1. LaCuOSe (lanthanum copper oxyselenide) (space group P4/nmm), (100) surface, 6.0 Å slab: GGA-PBEsol surface formation energy 0.85 J/m2
2. theta-Al₂Cu, Ag incorporated on the Cu sublattice, substituted fraction x = 1/8: r²SCAN lattice parameter a 6.032 Å, c-axis lattice parameter 4.866 Å, doped-site bond distance d_avg, averaged over the 10 nearest neighbours 2.618 Å, lattice volume change on a per-atom basis 2.564 %
3. NbC (niobium monocarbide) (space group P6₃/mmc), (0001) surface, 8.9 Å slab: RPBE vacuum work function 3.38 eV; vs observed: NbC (Fm-3m): work function 3.8 eV
4. MgGaN (space group P4/nmm), neutral Ga on the Mg site, pure-element reservoirs, 24-atom supercell: GGA-PBEsol formation energy 1.61 eV
5. MoSeTe (space group P6̄m2), Nb incorporated on the Mo sublattice (next to 3 Se and 3 Te), 25% Nb substitution: rev-vdW-DF2 (remark: doubtful: the moment doesn't fit the electron count, so bands are partly filled on this k-mesh) total spin magnetic moment of the cell 0.562 Bohr magnetons, largest local spin magnetic moment μ_spin 0.303 Bohr magnetons
6. In₃GaAlP₅ (space group R3m): PET-OMat-S (machine-learned potential) polycrystalline shear modulus in the Voigt-Reuss-Hill approximation 36.00 GPa, E_VRH 91.21 GPa, C11 117.5 GPa, C12 40.51 GPa, C13 34.03 GPa, C33 134.6 GPa
7. TiSeTe (space group P3m1), sheet, 2 layers: PBE+D3(BJ) N(E) within ~0.2 eV of EF 0.427 states/eV per atom
8. NaLiNb₂O₆ (space group R3): BLYP computed largest Eg near the Fermi energy 3.207 eV, computed occupied-unoccupied gap 3.207 eV